Relaxed structures from a DFT study of Ge substituting for Al at the Σ5 (310)[001] symmetric tilt grain boundary in CsCl-type RhAl

They can include metastable forms and reference structures, such as a clean host or a free molecule. Learned potentials proposed many of the starting structures, and made any amorphous part.

A periodic cell (Al77GeRh78), relaxed in r2SCAN with the first 24 atoms held:
156
Lattice="8.9356 0 0 0 9.419 0 0 0 25.4271" pbc="T T T"
Rh 0 4.357 0
Rh 2.979 4.357 0
Rh 5.957 4.357 0
Al 1.489 8.92 0
Al 4.468 8.92 0
Al 7.446 8.92 0
Rh 0 1.324 1.293
Rh 2.979 1.324 1.293
Rh 5.957 1.324 1.293
Al 1.489 6.071 1.302
Al 4.468 6.071 1.302
Al 7.446 6.071 1.302
Al 1.489 3.238 1.938
Al 4.468 3.238 1.938
Al 7.446 3.238 1.938
Al 1.489 3.238 23.49
Al 4.468 3.238 23.49
Al 7.446 3.238 23.49
Rh 0 1.324 24.134
Rh 2.979 1.324 24.134
Rh 5.957 1.324 24.134
Al 1.489 6.071 24.125
Al 4.468 6.071 24.125
Al 7.446 6.071 24.125
Rh 0 7.964 2.078
Rh 2.979 7.964 2.078
Rh 5.957 7.964 2.076
Al 1.489 0.45 3.057
Al 4.467 0.45 3.057
Al 7.447 0.45 3.057
Rh 0 5.108 3.058
Rh 2.978 5.108 3.058
Rh 5.957 5.108 3.057
Rh -0.001 2.358 4.019
Rh 2.978 2.358 4.019
Rh 5.957 2.357 4.02
Al 1.489 7.065 3.968
Al 4.468 7.065 3.968
Al 7.446 7.065 3.968
Al 1.489 4.212 4.947
Al 4.468 4.212 4.946
Al 7.445 4.212 4.946
Rh -0.001 8.943 4.957
Rh 2.978 8.943 4.957
Rh 5.956 8.943 4.954
Al 1.488 1.426 5.871
Al 4.467 1.426 5.873
Al 7.445 1.426 5.873
Rh 0 6.122 5.859
Rh 2.978 6.122 5.859
Rh 5.956 6.122 5.859
Rh 2.98 3.314 6.848
Rh 8.933 3.314 6.848
Al 1.488 8.007 6.839
Al 4.469 8.008 6.838
Al 7.444 8.008 6.839
Rh 5.956 3.313 6.851
Rh 2.978 0.492 7.762
Rh 5.956 0.494 7.759
Rh 8.934 0.492 7.762
Al 1.488 5.222 7.762
Al 4.464 5.224 7.762
Al 7.448 5.224 7.762
Al 1.488 2.369 8.715
Al 4.467 2.371 8.742
Al 7.445 2.371 8.742
Rh 2.978 7.076 8.693
Rh 5.956 7.079 8.693
Rh 8.934 7.076 8.693
Rh 5.956 4.332 9.644
Rh 0.01 4.32 9.667
Rh 2.967 4.32 9.667
Al 1.488 8.99 9.655
Al 4.466 8.99 9.657
Al 7.445 8.991 9.657
Rh 0.01 1.498 10.639
Rh 2.965 1.498 10.639
Rh 5.955 1.471 10.637
Al 1.488 6.214 10.769
Al 4.467 6.196 10.781
Al 7.444 6.196 10.781
Al 4.497 3.372 11.415
Al 7.414 3.373 11.415
Rh 2.978 8.118 11.415
Rh 5.955 8.11 11.421
Rh 8.933 8.119 11.415
Ge 1.488 3.367 11.451
Al 4.467 0.502 12.723
Al 7.447 0.502 12.723
Rh 2.981 5.094 12.729
Rh 5.956 5.071 12.732
Rh 8.932 5.093 12.729
Al 1.49 0.464 12.752
Al 1.491 3.31 13.998
Al 4.468 3.337 14.021
Al 7.449 3.337 14.021
Rh 2.984 8.07 14.009
Rh 5.959 8.081 14.008
Rh 8.934 8.07 14.009
Al 1.49 6.163 14.674
Al 4.47 6.166 14.67
Al 7.446 6.166 14.67
Rh 2.984 1.437 14.794
Rh 5.959 1.442 14.801
Rh 8.935 1.437 14.795
Rh 0.006 4.292 15.774
Rh 2.974 4.292 15.773
Rh 5.958 4.298 15.777
Al 1.491 8.952 15.771
Al 4.47 8.954 15.774
Al 7.447 8.954 15.774
Al 1.49 2.344 16.686
Al 4.468 2.346 16.689
Al 7.448 2.346 16.689
Rh 0.001 7.051 16.741
Rh 2.98 7.051 16.741
Rh 5.958 7.052 16.742
Rh 0.001 0.47 17.67
Rh 2.979 0.47 17.67
Rh 5.958 0.47 17.673
Al 1.49 5.199 17.666
Al 4.467 5.199 17.665
Al 7.449 5.199 17.665
Rh 0.001 3.293 18.578
Rh 2.979 3.293 18.578
Rh 5.958 3.294 18.577
Al 1.49 7.989 18.593
Al 4.469 7.99 18.593
Al 7.447 7.989 18.593
Al 1.49 1.41 19.555
Al 4.468 1.41 19.555
Al 7.447 1.41 19.555
Rh 0 6.105 19.571
Rh 2.979 6.105 19.572
Rh 5.957 6.105 19.571
Al 1.49 4.197 20.481
Al 4.468 4.197 20.481
Al 7.447 4.197 20.481
Rh 0.001 8.929 20.474
Rh 2.979 8.929 20.474
Rh 5.957 8.929 20.475
Rh 0 2.347 21.407
Rh 2.978 2.347 21.407
Rh 5.957 2.347 21.407
Al 1.49 7.054 21.459
Al 4.468 7.054 21.46
Al 7.447 7.054 21.459
Al 1.489 0.445 22.372
Al 4.468 0.445 22.372
Al 7.447 0.445 22.372
Rh 0 5.102 22.371
Rh 2.979 5.101 22.371
Rh 5.957 5.101 22.371
Rh -0.001 7.961 23.35
Rh 2.978 7.961 23.35
Rh 5.957 7.961 23.351

A periodic cell (Al77GeRh78), relaxed in r2SCAN with the first 24 atoms held:
156
Lattice="8.9356 0 0 0 9.419 0 0 0 25.4271" pbc="T T T"
Rh 0 4.357 0
Rh 2.979 4.357 0
Rh 5.957 4.357 0
Al 1.489 8.92 0
Al 4.468 8.92 0
Al 7.446 8.92 0
Rh 0 1.324 1.293
Rh 2.979 1.324 1.293
Rh 5.957 1.324 1.293
Al 1.489 6.071 1.302
Al 4.468 6.071 1.302
Al 7.446 6.071 1.302
Al 1.489 3.238 1.938
Al 4.468 3.238 1.938
Al 7.446 3.238 1.938
Al 1.489 3.238 23.49
Al 4.468 3.238 23.49
Al 7.446 3.238 23.49
Rh 0 1.324 24.134
Rh 2.979 1.324 24.134
Rh 5.957 1.324 24.134
Al 1.489 6.071 24.125
Al 4.468 6.071 24.125
Al 7.446 6.071 24.125
Rh 0 7.962 2.077
Rh 2.979 7.962 2.077
Rh 5.957 7.962 2.076
Al 1.489 0.447 3.056
Al 4.467 0.447 3.056
Al 7.446 0.447 3.056
Rh -0.001 5.104 3.058
Rh 2.978 5.104 3.058
Rh 5.957 5.104 3.057
Rh -0.001 2.353 4.02
Rh 2.978 2.353 4.02
Rh 5.957 2.352 4.021
Al 1.489 7.059 3.968
Al 4.467 7.059 3.967
Al 7.446 7.059 3.967
Al 1.488 4.204 4.949
Al 4.468 4.203 4.949
Al 7.445 4.203 4.949
Rh 2.978 8.936 4.955
Rh 5.956 8.935 4.954
Rh 8.935 8.936 4.955
Al 1.488 1.418 5.872
Al 4.468 1.418 5.872
Al 7.444 1.418 5.872
Rh 2.978 6.112 5.858
Rh 5.956 6.112 5.856
Rh 8.934 6.112 5.858
Al 1.488 7.995 6.834
Al 4.468 7.997 6.837
Al 7.444 7.997 6.837
Rh 2.978 3.301 6.853
Rh 5.956 3.301 6.855
Rh 8.934 3.301 6.853
Rh 2.979 0.482 7.757
Rh 5.956 0.481 7.759
Rh 8.933 0.482 7.757
Al 1.488 5.209 7.76
Al 4.47 5.209 7.76
Al 7.442 5.209 7.76
Al 1.488 2.358 8.743
Al 4.464 2.354 8.749
Al 7.448 2.354 8.749
Rh 2.98 7.059 8.689
Rh 5.956 7.061 8.69
Rh 8.931 7.059 8.689
Rh 2.98 4.311 9.65
Rh 8.932 4.311 9.65
Al 1.488 8.959 9.617
Rh 5.956 4.31 9.655
Al 4.467 8.971 9.652
Al 7.444 8.97 9.652
Rh 5.955 1.453 10.641
Rh 0.015 1.452 10.653
Rh 2.96 1.453 10.653
Al 1.488 6.172 10.773
Al 4.462 6.174 10.783
Al 7.449 6.174 10.783
Al 4.467 3.344 11.412
Al 7.444 3.344 11.412
Al 1.487 3.37 11.404
Rh 0.008 8.099 11.402
Rh 2.967 8.1 11.402
Rh 5.955 8.088 11.412
Ge 1.489 0.458 12.715
Al 4.499 0.479 12.716
Al 7.416 0.478 12.715
Rh 0.002 5.04 12.717
Rh 2.976 5.041 12.717
Rh 5.957 5.06 12.717
Al 4.471 3.343 14.019
Al 7.448 3.343 14.019
Al 1.492 3.369 14.027
Rh 0.013 8.097 14.024
Rh 2.971 8.097 14.024
Rh 5.96 8.086 14.014
Al 4.465 6.174 14.649
Al 7.452 6.174 14.649
Al 1.491 6.172 14.659
Rh 0.02 1.45 14.777
Rh 2.965 1.451 14.777
Rh 5.96 1.452 14.789
Rh -0.001 4.309 15.78
Rh 2.983 4.31 15.78
Rh 5.959 4.309 15.775
Al 1.492 8.956 15.81
Al 4.471 8.968 15.776
Al 7.448 8.968 15.775
Al 1.491 2.357 16.687
Al 4.467 2.353 16.68
Al 7.451 2.353 16.68
Rh -0.001 7.059 16.74
Rh 2.984 7.059 16.74
Rh 5.959 7.061 16.739
Rh 0 0.481 17.671
Rh 2.982 0.481 17.671
Rh 5.958 0.48 17.669
Al 1.491 5.209 17.669
Al 4.472 5.208 17.669
Al 7.445 5.208 17.669
Rh 0.001 3.3 18.576
Rh 2.981 3.3 18.576
Rh 5.959 3.3 18.573
Al 1.491 7.995 18.594
Al 4.471 7.996 18.591
Al 7.446 7.996 18.591
Al 1.49 1.418 19.556
Al 4.47 1.417 19.556
Al 7.446 1.417 19.556
Rh 0 6.111 19.57
Rh 2.98 6.111 19.57
Rh 5.958 6.111 19.572
Al 1.49 4.203 20.48
Al 4.469 4.202 20.48
Al 7.446 4.202 20.48
Rh 0.001 8.935 20.473
Rh 2.979 8.934 20.473
Rh 5.958 8.934 20.474
Rh 0 2.352 21.407
Rh 2.979 2.352 21.407
Rh 5.957 2.351 21.407
Al 1.49 7.058 21.46
Al 4.468 7.058 21.46
Al 7.447 7.058 21.46
Al 1.49 0.448 22.371
Al 4.468 0.448 22.371
Al 7.447 0.448 22.371
Rh 0 5.104 22.37
Rh 2.979 5.104 22.37
Rh 5.957 5.104 22.371
Rh -0.001 7.962 23.35
Rh 2.978 7.962 23.351
Rh 5.957 7.962 23.351

A periodic cell (Al77GeRh78), relaxed in r2SCAN with the first 24 atoms held:
156
Lattice="8.9356 0 0 0 9.419 0 0 0 25.4271" pbc="T T T"
Rh 0 4.357 0
Rh 2.979 4.357 0
Rh 5.957 4.357 0
Al 1.489 8.92 0
Al 4.468 8.92 0
Al 7.446 8.92 0
Rh 0 1.324 1.293
Rh 2.979 1.324 1.293
Rh 5.957 1.324 1.293
Al 1.489 6.071 1.302
Al 4.468 6.071 1.302
Al 7.446 6.071 1.302
Al 1.489 3.238 1.938
Al 4.468 3.238 1.938
Al 7.446 3.238 1.938
Al 1.489 3.238 23.49
Al 4.468 3.238 23.49
Al 7.446 3.238 23.49
Rh 0 1.324 24.134
Rh 2.979 1.324 24.134
Rh 5.957 1.324 24.134
Al 1.489 6.071 24.125
Al 4.468 6.071 24.125
Al 7.446 6.071 24.125
Rh 0 7.964 2.077
Rh 2.979 7.964 2.076
Rh 5.957 7.964 2.076
Al 1.489 0.45 3.056
Al 4.468 0.449 3.057
Al 7.446 0.449 3.056
Rh -0.001 5.107 3.058
Rh 2.978 5.107 3.058
Rh 5.957 5.107 3.058
Rh -0.001 2.357 4.021
Rh 2.979 2.357 4.021
Rh 5.957 2.357 4.021
Al 1.489 7.064 3.967
Al 4.469 7.064 3.968
Al 7.445 7.064 3.968
Al 1.489 4.209 4.947
Al 4.469 4.21 4.949
Al 7.445 4.21 4.949
Rh 2.979 8.941 4.955
Rh 5.957 8.94 4.955
Rh 8.935 8.941 4.955
Al 1.489 1.425 5.872
Al 4.469 1.424 5.872
Al 7.444 1.424 5.872
Rh 2.979 6.119 5.856
Rh 5.957 6.12 5.86
Rh 8.934 6.119 5.856
Al 1.489 8.007 6.834
Al 4.465 8.004 6.841
Al 7.448 8.004 6.841
Rh 2.979 3.311 6.856
Rh 5.956 3.311 6.855
Rh 8.934 3.311 6.856
Al 1.488 5.214 7.739
Rh 2.979 0.494 7.755
Rh 5.956 0.49 7.756
Rh 8.934 0.494 7.755
Al 4.465 5.22 7.764
Al 7.447 5.219 7.764
Al 1.488 2.374 8.747
Al 4.464 2.372 8.747
Al 7.449 2.372 8.747
Rh 0.006 7.071 8.688
Rh 2.969 7.071 8.688
Rh 5.956 7.071 8.693
Al 1.488 9.014 9.634
Al 4.468 8.982 9.647
Al 7.443 8.982 9.646
Rh 0.016 4.349 9.671
Rh 2.961 4.348 9.672
Rh 5.956 4.322 9.654
Rh 2.982 1.463 10.64
Rh 5.955 1.471 10.634
Rh 8.929 1.463 10.639
Al 4.502 6.183 10.788
Al 7.411 6.183 10.787
Ge 1.488 6.172 10.871
Al 1.488 3.317 11.43
Al 4.467 3.354 11.414
Al 7.444 3.354 11.414
Rh 0.01 8.083 11.386
Rh 2.966 8.083 11.387
Rh 5.956 8.115 11.414
Al 1.49 0.485 12.722
Al 4.459 0.485 12.719
Al 7.456 0.485 12.719
Rh 0.004 5.051 12.733
Rh 2.975 5.051 12.733
Rh 5.957 5.054 12.73
Al 1.491 3.341 14.033
Al 4.47 3.338 14.025
Al 7.448 3.338 14.025
Rh 0.003 8.082 14.009
Rh 2.98 8.082 14.009
Rh 5.96 8.087 14.009
Al 1.491 6.176 14.681
Al 4.471 6.174 14.662
Al 7.446 6.173 14.662
Rh 0.003 1.45 14.794
Rh 5.96 1.449 14.793
Rh 2.981 1.45 14.794
Rh 0 4.307 15.783
Rh 2.982 4.307 15.783
Rh 5.958 4.305 15.78
Al 1.491 8.963 15.771
Al 4.469 8.963 15.771
Al 7.449 8.963 15.771
Al 1.491 2.352 16.689
Al 4.47 2.351 16.688
Al 7.447 2.351 16.688
Rh 0.001 7.061 16.741
Rh 2.981 7.061 16.741
Rh 5.959 7.06 16.74
Rh 0.001 0.477 17.671
Rh 2.979 0.477 17.671
Rh 5.958 0.477 17.671
Al 1.49 5.208 17.67
Al 4.47 5.209 17.669
Al 7.446 5.209 17.669
Rh 0.001 3.3 18.578
Rh 2.98 3.3 18.578
Rh 5.958 3.3 18.577
Al 1.49 7.996 18.592
Al 4.469 7.996 18.592
Al 7.447 7.996 18.592
Al 1.49 1.416 19.555
Al 4.468 1.415 19.555
Al 7.447 1.415 19.555
Rh 0 6.111 19.572
Rh 2.979 6.111 19.572
Rh 5.957 6.111 19.573
Al 1.49 4.202 20.481
Al 4.468 4.202 20.481
Al 7.447 4.202 20.481
Rh 0 8.934 20.474
Rh 2.979 8.934 20.474
Rh 5.957 8.933 20.475
Rh 0 2.351 21.407
Rh 2.978 2.351 21.407
Rh 5.957 2.351 21.407
Al 1.489 7.058 21.46
Al 4.468 7.058 21.46
Al 7.447 7.058 21.46
Al 1.489 0.448 22.371
Al 4.468 0.447 22.371
Al 7.446 0.447 22.371
Rh 0 5.104 22.371
Rh 2.979 5.103 22.371
Rh 5.957 5.103 22.371
Rh -0.001 7.962 23.351
Rh 2.978 7.962 23.351
Rh 5.956 7.962 23.351

A periodic cell (Al77GeRh78), relaxed in r2SCAN with the first 24 atoms held:
156
Lattice="8.9356 0 0 0 9.419 0 0 0 25.4271" pbc="T T T"
Rh 0 4.357 0
Rh 2.979 4.357 0
Rh 5.957 4.357 0
Al 1.489 8.92 0
Al 4.468 8.92 0
Al 7.446 8.92 0
Rh 0 1.324 1.293
Rh 2.979 1.324 1.293
Rh 5.957 1.324 1.293
Al 1.489 6.071 1.302
Al 4.468 6.071 1.302
Al 7.446 6.071 1.302
Al 1.489 3.238 1.938
Al 4.468 3.238 1.938
Al 7.446 3.238 1.938
Al 1.489 3.238 23.49
Al 4.468 3.238 23.49
Al 7.446 3.238 23.49
Rh 0 1.324 24.134
Rh 2.979 1.324 24.134
Rh 5.957 1.324 24.134
Al 1.489 6.071 24.125
Al 4.468 6.071 24.125
Al 7.446 6.071 24.125
Rh 0 7.962 2.079
Rh 2.979 7.962 2.079
Rh 5.957 7.962 2.077
Al 1.489 0.448 3.056
Al 4.468 0.448 3.055
Al 7.446 0.448 3.055
Rh -0.001 5.105 3.059
Rh 2.978 5.105 3.059
Rh 5.957 5.104 3.058
Rh -0.001 2.353 4.022
Rh 2.978 2.353 4.022
Rh 5.957 2.352 4.022
Al 1.489 7.059 3.966
Al 4.468 7.06 3.968
Al 7.445 7.06 3.968
Al 1.489 4.204 4.948
Al 4.469 4.204 4.947
Al 7.444 4.204 4.947
Rh 2.98 8.939 4.958
Rh 5.956 8.937 4.956
Rh 8.933 8.939 4.958
Al 1.488 1.42 5.872
Al 4.465 1.42 5.874
Al 7.447 1.419 5.874
Rh 2.98 6.111 5.861
Rh 5.956 6.113 5.861
Rh 8.933 6.111 5.861
Al 1.488 7.986 6.807
Al 4.469 7.998 6.838
Al 7.443 7.998 6.838
Rh 2.979 3.302 6.854
Rh 5.956 3.305 6.855
Rh 8.933 3.302 6.854
Rh 0.01 0.474 7.774
Rh 2.966 0.474 7.774
Rh 5.956 0.486 7.755
Al 1.488 5.214 7.764
Al 4.467 5.214 7.767
Al 7.446 5.213 7.767
Al 1.488 2.399 8.736
Al 4.47 2.366 8.747
Al 7.442 2.366 8.747
Rh 0.006 7.075 8.691
Rh 2.97 7.075 8.691
Rh 5.956 7.064 8.695
Ge 1.488 8.98 9.649
Rh 2.978 4.325 9.66
Rh 5.956 4.319 9.662
Rh 8.934 4.325 9.66
Al 4.502 8.977 9.656
Al 7.41 8.977 9.656
Rh 0.005 1.462 10.621
Rh 2.97 1.462 10.622
Rh 5.955 1.464 10.646
Al 1.488 6.142 10.828
Al 4.463 6.18 10.797
Al 7.449 6.18 10.797
Al 1.488 3.343 11.422
Al 4.462 3.35 11.419
Al 7.448 3.35 11.419
Rh 0.015 8.116 11.386
Rh 2.961 8.116 11.386
Rh 5.956 8.091 11.428
Al 4.464 0.488 12.722
Al 7.452 0.488 12.722
Rh 2.98 5.048 12.734
Rh 8.934 5.047 12.735
Rh 5.957 5.054 12.728
Al 1.49 0.504 12.766
Al 1.491 3.339 14.027
Al 4.471 3.338 14.025
Al 7.447 3.337 14.025
Rh 2.986 8.078 14
Rh 5.96 8.084 14.015
Rh 8.934 8.078 14
Al 1.491 6.171 14.66
Al 4.471 6.17 14.662
Al 7.446 6.17 14.662
Rh 0.002 1.447 14.799
Rh 2.983 1.447 14.799
Rh 5.96 1.447 14.795
Rh 0.001 4.304 15.781
Rh 2.981 4.305 15.781
Rh 5.959 4.304 15.78
Al 1.492 8.957 15.766
Al 4.468 8.96 15.773
Al 7.452 8.96 15.772
Al 1.491 2.352 16.69
Al 4.471 2.351 16.69
Al 7.447 2.351 16.69
Rh 0.003 7.058 16.737
Rh 2.98 7.058 16.737
Rh 5.959 7.058 16.742
Rh 0.002 0.475 17.67
Rh 2.979 0.475 17.67
Rh 5.958 0.475 17.671
Al 1.491 5.207 17.668
Al 4.47 5.207 17.669
Al 7.447 5.207 17.669
Rh 0.001 3.299 18.577
Rh 2.98 3.299 18.577
Rh 5.959 3.299 18.577
Al 1.491 7.994 18.59
Al 4.469 7.994 18.591
Al 7.448 7.994 18.591
Al 1.49 1.414 19.555
Al 4.468 1.414 19.555
Al 7.447 1.414 19.555
Rh 0.001 6.11 19.571
Rh 2.979 6.11 19.571
Rh 5.958 6.109 19.573
Al 1.49 4.201 20.481
Al 4.468 4.201 20.481
Al 7.447 4.201 20.481
Rh 0.001 8.932 20.474
Rh 2.979 8.932 20.474
Rh 5.958 8.932 20.474
Rh 5.957 2.35 21.407
Rh 0 2.35 21.407
Rh 2.979 2.35 21.407
Al 1.49 7.057 21.46
Al 4.468 7.057 21.46
Al 7.447 7.057 21.46
Al 1.489 0.447 22.371
Al 4.468 0.447 22.371
Al 7.447 0.447 22.371
Rh 0 5.103 22.37
Rh 2.979 5.103 22.37
Rh 5.957 5.103 22.371
Rh -0.001 7.962 23.351
Rh 2.978 7.962 23.351
Rh 5.957 7.962 23.351

A slab (Al77GeRh78), relaxed in r2SCAN with the first 24 atoms held:
156
Lattice="8.9356 0 0 0 9.419 0 0 0 38.47" pbc="T T F"
Al 1.491 3.22 15.878
Al 4.47 3.22 15.878
Al 7.448 3.22 15.878
Rh 0.002 1.298 16.538
Rh 2.98 1.298 16.538
Rh 5.959 1.298 16.538
Al 1.491 6.065 16.52
Al 4.47 6.065 16.52
Al 7.448 6.065 16.52
Rh 0.002 4.334 17.822
Rh 2.98 4.334 17.822
Rh 5.959 4.334 17.822
Al 1.491 8.882 17.813
Al 4.47 8.882 17.813
Al 7.448 8.882 17.813
Rh 0.002 1.294 19.109
Rh 2.98 1.294 19.109
Rh 5.959 1.294 19.109
Al 1.491 6.041 19.126
Al 4.47 6.041 19.126
Al 7.448 6.041 19.126
Al 1.491 3.213 19.758
Al 4.47 3.213 19.758
Al 7.448 3.213 19.758
Al 1.51 3.179 6.526
Al 4.452 3.179 6.526
Ge 7.449 3.189 6.463
Rh 2.981 1.365 7.342
Rh 5.978 1.377 7.346
Rh 8.919 1.378 7.346
Al 1.484 8.877 8.105
Al 4.476 8.877 8.105
Al 7.449 8.87 8.106
Rh 2.981 4.24 8.201
Rh 5.979 4.239 8.199
Rh 8.919 4.239 8.199
Al 1.487 2.372 9.124
Al 4.474 2.372 9.124
Al 7.448 2.371 9.139
Rh 0 7.104 9.141
Rh 2.979 7.112 9.132
Rh 5.959 7.104 9.14
Al 1.493 5.23 9.988
Al 4.468 5.23 9.988
Al 7.448 5.232 10.001
Rh 0.002 0.479 10.082
Rh 2.98 0.485 10.084
Rh 5.958 0.479 10.082
Al 1.494 7.979 10.947
Al 4.466 7.979 10.947
Al 7.448 7.98 10.95
Rh 0.003 3.313 11.009
Rh 2.981 3.308 11.006
Rh 5.958 3.313 11.008
Al 1.49 1.41 11.938
Al 4.47 1.41 11.938
Al 7.448 1.41 11.939
Rh 0.002 6.094 11.984
Rh 2.98 6.092 11.981
Rh 5.958 6.094 11.983
Al 1.493 4.202 12.876
Al 4.467 4.202 12.876
Al 7.448 4.203 12.876
Rh 0.002 8.923 12.859
Rh 2.98 8.923 12.859
Rh 5.958 8.922 12.859
Rh 0.001 2.342 13.818
Rh 2.98 2.342 13.818
Rh 5.959 2.342 13.817
Al 1.492 7.048 13.836
Al 4.468 7.048 13.836
Al 7.448 7.048 13.837
Al 1.491 0.436 14.751
Al 4.47 0.436 14.751
Al 7.448 0.436 14.752
Rh 0.002 5.089 14.784
Rh 2.98 5.089 14.786
Rh 5.958 5.089 14.784
Rh 0.002 7.951 15.735
Rh 2.981 7.952 15.735
Rh 5.959 7.951 15.735
Rh 0.001 7.935 19.904
Rh 2.979 7.934 19.904
Rh 5.958 7.935 19.904
Al 1.491 0.422 20.874
Al 4.469 0.422 20.874
Al 7.448 0.422 20.874
Rh 0.001 5.08 20.886
Rh 2.98 5.08 20.887
Rh 5.958 5.08 20.887
Rh 0.001 2.323 21.838
Rh 2.98 2.323 21.837
Rh 5.958 2.323 21.838
Al 1.491 7.028 21.795
Al 4.469 7.028 21.795
Al 7.448 7.028 21.795
Al 1.491 4.175 22.772
Al 4.47 4.175 22.772
Al 7.448 4.175 22.772
Rh 0.002 8.91 22.781
Rh 2.98 8.91 22.781
Rh 5.959 8.91 22.781
Al 1.491 1.391 23.691
Al 4.469 1.391 23.691
Al 7.448 1.391 23.691
Rh 0.002 6.086 23.698
Rh 2.981 6.086 23.698
Rh 5.959 6.086 23.698
Al 1.491 7.978 24.649
Al 4.47 7.978 24.649
Al 7.448 7.978 24.649
Rh 0.002 3.262 24.662
Rh 2.981 3.262 24.662
Rh 5.959 3.262 24.662
Rh 0.002 0.46 25.596
Rh 2.98 0.46 25.596
Rh 5.959 0.46 25.596
Al 1.491 5.153 25.598
Al 4.47 5.153 25.598
Al 7.448 5.153 25.598
Rh 0.002 7.05 26.519
Rh 2.98 7.05 26.519
Rh 5.959 7.05 26.519
Al 1.491 2.331 26.576
Al 4.47 2.331 26.576
Al 7.448 2.331 26.576
Rh 0.002 4.205 27.452
Rh 2.981 4.205 27.452
Rh 5.959 4.205 27.452
Al 1.491 8.97 27.481
Al 4.47 8.97 27.481
Al 7.448 8.97 27.481
Al 1.491 6.106 28.411
Al 4.469 6.106 28.411
Al 7.448 6.106 28.411
Rh 0.002 1.449 28.513
Rh 2.981 1.449 28.512
Rh 5.96 1.449 28.513
Rh 0.002 8.02 29.275
Rh 2.98 8.02 29.275
Rh 5.959 8.02 29.275
Al 1.491 3.33 29.484
Al 4.47 3.33 29.484
Al 7.448 3.33 29.484
Rh 0.001 5.224 30.193
Rh 2.98 5.224 30.193
Rh 5.958 5.224 30.193
Al 1.491 0.413 30.344
Al 4.47 0.413 30.344
Al 7.449 0.413 30.344
Al 1.491 6.963 31.217
Al 4.469 6.963 31.218
Al 7.448 6.963 31.217
Rh 0.002 8.768 31.983
Rh 2.98 8.769 31.983
Rh 5.959 8.768 31.983
